Computed values

Calculations on MoRuGe (P-6m2) with DFT (PBEsol) yield a calculated band gap of 0.00 eV.